crystal & functional & remark & result \\
\hline
Pm-3m LaSn3(110) on I-42d ZnSnP2(110) & r2SCAN+rVV10 & - & shortest interfacial contact distance 2.80 angstrom; dipole-induced potential shift at the interface -1.46 eV \\
junction between In0.4375Ga0.5625As0.9375Sb0.0625 and GaAs1−xSbx (x = 0.5), pseudomorphic on InP(001) & HSE06+SOC & - & conduction band offset of the second layer with respect to the first layer 0.470 eV; valence band offset of the first layer with respect to the second layer -0.268 eV; theoretical band gap of the first layer 0.539 eV; theoretical band gap of the second layer 0.741 eV \\
amorphous Si1O0.8N0.8 on monolayer WS2 & r2SCAN with hybrid band edges & a learned potential made the glass; this method failed its lab check & conduction band offset (insulator minus the semiconductor) 2.392 eV; valence band offset (barrier for holes from the semiconductor into the insulator) 1.946 eV \\
monolayer GeS on Cu3Au(111) & r2SCAN+rVV10 & - & energy per unit area to separate the interface into unrelaxed slabs 1.004 J/m2; interlayer distance 2.357 angstrom; WF of the contact 4.955 eV; change in vacuum level upon adsorption of the 2D material -0.593 eV \\
Pnma PtSi(101) on F-43m BP(110) & r2SCAN+rVV10 with HSE06 band edges & this method failed a lab check: a barrier's change between two metals on one substrate & Ec − EF at the interface 1.13 eV; EF − Ev at the interface 0.82 eV \\
TiSi2(111) (Fddd)/monoclinic ZrO2(11-1) & r2SCAN+rVV10 & this method failed a lab check: work of separation & W_sep 0.89 J/m2 \\
monoclinic AlGa3N4(010) [wurtzite (11-20)]/columbite MgNb2O6(100) heterojunction & r2SCAN+rVV10 with HSE06 band edges & - & valence band offset of the film with respect to the substrate 1.84 eV; conduction band offset of the film with respect to the substrate 0.39 eV \\
LaRu2 on SiGe(110) & r2SCAN & - & interface energy per unit area -1.40 J/m2 \\
rosiaite-type PbSb2O6(11-20)/TiO2(101) (P42/mnm) & r2SCAN+rVV10 & - & W_sep 1.38 J/m2; shortest interfacial contact distance 1.93 angstrom; dipole-induced potential shift at the interface -0.27 eV \\
LaH2 on AlGaN2(0001) & r2SCAN & - & interface energy per unit area 0.75 J/m2 \\
ScGe/AlN(000-1) interface & r2SCAN & - & interface energy per unit area 1.78 J/m2 \\
tetragonal InBi(001)/rhombohedral NaTlO2(10-14) & r2SCAN+rVV10 & - & shortest interfacial contact distance 2.77 angstrom; dipole-induced potential shift at the interface 0.14 eV \\
Cmcm ZrTe5(010) on Immm Sr2PdO3(001) & r2SCAN+rVV10 & this method failed a lab check: work of separation & W_sep 0.33 J/m2 \\
R-3m RbHoSe2(10-14) on P-3m1 Cs2PtC2(10-10) & r2SCAN+rVV10 with HSE06 band edges & 4f levels left out & valence band offset of the film with respect to the substrate -2.27 eV; conduction band offset of the film with respect to the substrate -1.22 eV \\
orthorhombic P2O5(100)/cubic RuSi(100) & r2SCAN+rVV10 & - & W_sep 0.33 J/m2; shortest interfacial contact distance 2.27 angstrom; dipole-induced potential shift at the interface -0.64 eV \\
junction between CaZrO3 and LaxBi1−xScO3 (x = 0.5), pseudomorphic on La0.5Bi0.5ScO3(001) & a dielectric-dependent hybrid+SOC & - & valence band offset of the first layer with respect to the second layer -1.278 eV; theoretical band gap of the first layer 6.110 eV; theoretical band gap of the second layer 3.841 eV \\